First-principles data

TaN (space group P-6m2), WC-type structure, in compression along [0001], other stresses relaxed
functional: r2SCAN meta-GGA
remark: not checked against measurements; approximate; only a few wavevectors were tested
σ_true at first loss of stability (by phonon softening): 269.8 GPa
critical engineering compressive strain εc for the first lattice instability: 20.0 %

contact between two silicon-terminated (111) faces of fluorite-phase NiSi2 with 14.3 oxygen atoms per square nanometer in between, aligned leads with parallel close-packed rows, layers given bottom to top
functional: RPBE
remark: the same calculation in r2SCAN missed its lab check; an idealized interface; the parted faces rebuild; a lower structure may exist
work of separation W_sep at the weakest plane: 0.32 J m⁻²

superlattice of alternating rutile TiO2 and GeO2 layers in the (100) orientation, 3/1 cation-layer period, stress-free, P2/m symmetry, axes of the parent rutile cell
functional: DFT (PBEsol)
remark: the same calculation in r2SCAN+rVV10 missed its lab check; undoped rutile TiO2 comes out much too soft
wavenumber of the soft transverse optical phonon polarised along a: 175 cm⁻¹
soft-mode frequency along the b axis: 175 cm⁻¹
soft-mode frequency ωs in the c direction: 66 cm⁻¹
fractional soft-mode contribution to ε_ion along a: 0.25
soft-mode fraction of the ionic dielectric tensor component ε_ion,bb: 0.75
soft-mode fraction of the ionic dielectric constant along c: 0.54

Ta-doped polar orthorhombic (Pca2_1) ZrO2 with Ta on 12.5% of the cation sites and compensating vacancies on 3.12% of the cation sites, σ = 0, Zr27Ta4O64 SQS (one configuration), monodomain, direction 1 = longest axis, direction 3 = +P defined from the fluorite structure
functional: r2SCAN meta-GGA
remark: not checked against measurements
d33: -3.3 pm/V
d31: -5.5 pm/V
d32: -2.8 pm/V
d15: -3.9 pm/V
d24: 11.8 pm/V
film piezoelectric modulus d33,f under substrate clamping, along c: -5.59 pm/V